Computed values

non-crystalline Si3N4 with surface concentrations [NH2] = 4.3 nm⁻² and [NH] = 4.3 nm⁻², etch step (*N)2(*NH)Si(NH2) + HF(g) + NH3(g) → (*N)2SiF(NH2)···*NH2 + NH3(g) (HF adding across the Si-N back bond (to *NH), with NH3 as the proton's relay), Si site (starting bonds N 1.71, N 1.71, N 1.81, N 1.85 Å), cell area 1.16 nm² by transition-state theory on r2SCAN+rVV10 (remark: this method missed its lab check on barriers; a higher saddle may lie on the way; a lower path may exist; its edge-sharing tetrahedra may be unusually reactive; one patch of a glass that a learned potential made; one site of one small amorphous model; other bonds change too; the saddle covers only a later part of the step; the surface is metastable, as it has a lower form) => log₁₀ of the surface reaction rate constant k (s⁻¹) from the adsorbed state at 25 °C -3.5, log₁₀ of the surface reaction rate constant k (s⁻¹) from the adsorbed state at 250 °C 3.3, log₁₀ of the surface reaction rate constant k (s⁻¹) from the adsorbed state at 600 °C 6.9
α-cristobalite SiO2(101) with 4.9 single silanols per nm², reaction O-SiH2(NEt2)* + N2H4 → O-SiH2(NHNH2)* + HNEt2 (co-reactant's ligand exchange; following O-H* + SiH2(NEt2)2 → O-SiH2(NEt2)* + HNEt2; the grafted Si is bonded to one O of the surface), 1.63 nm² cell by transition-state theory on r2SCAN+rVV10 (remark: this method missed its lab check on barriers; a higher saddle may lie on the way; the products lie above the transition state) => log10 k for the surface reaction of the adsorbed reactant (k in s⁻¹, 300 °C) 5.4, log10 k for the surface reaction of the adsorbed reactant (k in s⁻¹, 400 °C) 6.3